1. AlGaSb2 (P-4m2), W-for-Al substitution, ordered alloy, chemical potentials referenced to the elemental phases: rev-vdW-DF2 with HSE06 band edges (remark: not checked against measurements) formation energy with Fermi level in mid gap 4.10 eV, most stable charge with Fermi level in mid gap 0.00 e
2. amorphous Ga-Zn oxide (Ga:Zn = 1:1), O atom (neighbours Ga at 1.81 Å (which has 4 O), Zn at 1.89 Å (4 O), Ga at 1.90 Å (3 O); 2.96 Å from the defect) at an O vacancy (charge 0; the missing O was bonded to 1 Ga and 2 Zn; nearest metals Ga at 1.5 Å, Zn at 1.8 Å, Zn at 2.1 Å, Ga at 2.8 Å and Ga at 3.3 Å): HSE06 on r2SCAN geometries (remark: such values missed their lab check; a learned potential made the glass) quadrupole coupling C_Q of ¹⁷O 5.52 MHz, field-gradient asymmetry η 0.52
3. a-In–Ga–Zn–O with cation ratio In:Ga:Zn = 4:1:1, In atom (bonded to 5 O; 3.24 Å from the defect) at an O vacancy holding two H (charge 0; as two H on metals; the missing O was bonded to 3 In; nearest metals In at 2.1 Å, In at 2.2 Å, In at 2.2 Å, In at 3.0 Å and In at 3.4 Å): LAK on r2SCAN geometries (remark: such values missed their lab check, which had only other elements; a learned potential made the glass) quadrupole coupling C_Q of ¹¹⁵In 235 MHz
4. OH-functionalized amorphous SiO2 (4.1 groups/nm²), reaction O-H* + O-B(OiPr)2* → (O)2B(OiPr)* + iPrOH (later ligand exchange; following O-H* + B(OiPr)3 → O-B(OiPr)2* + iPrOH; the grafted B is bonded to one O of the surface), simulation cell of area 1.45 nm²: r2SCAN+rVV10 (remark: one patch of a glass that a learned potential made) zero-point correction to the activation barrier -0.16 eV, zero-point correction to the reaction energy (to the separated products) -0.07 eV
5. HfZrO4 (Pc), Mg on Hf's site next to Ta on Hf's site, polar orthorhombic phase, Hf and Zr in alternate (001) planes, charge -2, spin 1/2, about C1 symmetry, nucleus: O with 1 Ta at 2.01 Å and 2 Zr at 2.07 to 2.15 Å, 2.01 Å from the atom with the most spin: r2SCAN on HSE06 geometries (remark: in a test radical the isotropic part was over 25% off the all-electron value) isotropic ¹⁷O hyperfine coupling a 0.52 MHz, axial ¹⁷O hyperfine coupling b (A∥ = a + 2b) -2.27 MHz
6. amorphous In-Zn oxide (In:Zn = 1:1), H atom (neighbours In at 1.88 Å (which has 4 O), In at 1.98 Å (5 O); nearest O at 2.46 and 2.53 Å) at interstitial H (charge -1; as H on metal; nearest metals In at 1.9 Å, In at 2.0 Å, In at 2.6 Å, In at 3.2 Å and In at 3.5 Å): LAK on r2SCAN geometries (remark: such values missed their lab check, which had only other elements; a learned potential made the glass; usually not the lowest form at this charge) quadrupole coupling C_Q of ²H 0.038 MHz, field-gradient asymmetry η 0.59
7. InF3 bulk (R-3c), etch reaction InF3(s) + CH3CN(g) → InF3(CH3CN)(g): ωB97M-V//r2SCAN+rVV10 (remark: only r2SCAN+rVV10 has a lab check's verdict) overall reaction energy per atom removed 2.35 eV
8. clean C54-TiSi2(001) slab, F atom (bonded to C) of intact adsorbed CF, coverage = 0.64/nm2: r2SCAN ΔSCF on r2SCAN+rVV10 geometries (remark: not checked against measurements; the thin slab distorts; the surface is metastable, as it has a lower form; at best metastable, as a reacted form is lower) core-level F 1s binding-energy shift (relative to F bonded to H in gaseous HF, after adding the adsorbate-free surface's work function) -5.07 eV, initial-state part of the F 1s shift (relative to F bonded to H in gaseous HF, after adding the adsorbate-free surface's work function) -0.12 eV, final-state (screening) part of the F 1s shift (relative to F bonded to H in gaseous HF, after adding the adsorbate-free surface's work function) -4.95 eV
9. bilayer of GaSe-type In2SSe (S-In-In-Se from the bottom) on InSe in AbbA AccA stacking, stacking notation starts at the bottom, capitals mark anions, common in-plane lattice imposed on the layers: r2SCAN+rVV10 (remark: not checked against measurements) energy relative to AbbA BaaB stacking 88.12 meV per unit cell, interlayer spacing between the facing atomic planes 3.828 Å, electrostatic potential step (vacuum above minus below) 190.3 mV
10. the gas-phase protolysis Ru(Me-amd)2(CO)2 + CH3CH(CH3)OH → Ru(CH3CH(CH3)O)(Me-amd)(CO)2 + HMe-amd, HMe-amd: N,N'-dimethylacetamidine, Me-amd: N,N'-dimethylacetamidinate: transition-state theory with Eckart tunneling on PBE0-D3(BJ)//ωB97X-D3(BJ) (remark: the same calculation in ωB97M-V missed its lab check on rates) log10 of the rate constant in cm³ molecule⁻¹ s⁻¹ (100 °C, high-pressure limit) -24.0, log10 of the rate constant in cm³ molecule⁻¹ s⁻¹ (200 °C, high-pressure limit) -20.8, log10 of the rate constant in cm³ molecule⁻¹ s⁻¹ (300 °C, high-pressure limit) -19.6, log10 of the rate constant in cm³ molecule⁻¹ s⁻¹ (400 °C, high-pressure limit) -19.1
11. interstitial Au in amorphous Al2O3, εF = Eg/2, referenced to the VBM: PBEsol on r2SCAN geometries (remark: not checked against measurements; a learned potential made the glass) most stable charge state 1 e
12. carbon (Fd-3m), defect pair of B at a substitutional site and Sn at a substitutional site, spin-1/2 defect with charge 0 in a roughly C_3v configuration: PBEsol on HSE06 geometries net spin on all the B atoms 0.32 electrons, net spin on all the C atoms 0.54 electrons, net spin on all the Sn atoms 0.15 electrons